Calculated properties

| crystal | symmetry | system | theory | result |
|---|---|---|---|---|
| Rb2CoFeO4 | Pc | - | r²SCAN+U | atomic volume 16.9 Å3/atom |
| Be2(BO3)Br | R32 | - | DFT (PBE) | atomic volume 13.7 Å3/atom |
| PtPb2I | R-3m | - | r2SCAN meta-GGA | magnetic moment per atom 0.00 Bohr magnetons per atom |
| (PHICl)(PHI2) | P1, No. 1 | - | optB86b-vdW | magnetic moment per atom 0.00 Bohr magnetons per atom |
| Hf2PbB | P63/mmc, No. 194 | - | r2SCAN meta-GGA | ρ_calc 12.43 g/cc; E_coh 6.00 eV atom⁻¹; N(EF) 0.25 per eV per atom |
| palladium sulfate | C2/c, No. 15 | - | r²SCAN+U | ρ_calc 3.95 g/cc; energy relative to competing phases -43 meV/atom |
| MnTi2Br6 | C2/m, No. 12 | - | r²SCAN+U+rVV10 | atomic volume 27.1 Å3/atom |
| bismuth oxyselenide | C2/m, No. 12 | - | HSE06 hybrid DFT | theoretical lowest direct bandgap 1.77 eV |
| Cs4Al6O11 | R-3m, No. 166 | - | r2SCAN meta-GGA | atomic volume 17.6 Å3/atom |
| Pd3BrCl5 | P-1, No. 2 | gap: HSE06, wavelength: 2000, thickness: 500 | r²SCAN+rVV10 with independent particles and HSE06's gap, at long wavelengths | independent-particle refractive index in the long-wavelength limit 2.18; long-wavelength birefringence in the independent-particle approximation 0.611 |
| ordered Cs1.5Li1.5As | R-3m, No. 166 | - | r²SCAN+rVV10 | magnetic moment per atom 0.00 Bohr magnetons per atom |
| Ca2Cu2ZnGe3 | Amm2, No. 38 | - | r2SCAN meta-GGA | ΔEf -0.46 eV atom⁻¹ |
| AgCrSe2 | R3m | transition: Curie | r²SCAN fit to orders, Monte Carlo | TC (energy-mapping method) 180 K |
| V2O2(OH)3 | Cm | - | r²SCAN+U+rVV10 | magnetic moment per atom 0.30 Bohr magnetons per atom |
| LiHfNS | R-3m, No. 166 | - | r2SCAN meta-GGA | elastic shear modulus 57.5 GPa; Young modulus 146 GPa |
| lithium hexahydroxoplatinate(IV) | R3, No. 146 | - | r²SCAN+rVV10 | magnetic moment per atom 0.00 Bohr magnetons per atom |